DFT results

- melt-quenched amorphous InGaZnO4 (quench rate 3 K/ps), In atom (neighbours O at 2.13, 2.24, 2.25, 2.33 and 2.35 Å; H at 1.85 Å; nearest metal Ga at 3.10 Å; 1.85 Å from the defect) at an O vacancy holding one H (charge +1; as H on metal; the missing O was bonded to 3 In; nearest metals In at 1.9 Å, In at 2.2 Å, In at 2.3 Å, Ga at 2.9 Å and Ga at 3.5 Å): r2SCAN (remark: such values missed their lab check, which had only other elements; a learned potential made the glass) ¹¹⁵In quadrupolar coupling constant C_Q -228 MHz, electric field gradient asymmetry parameter 0.79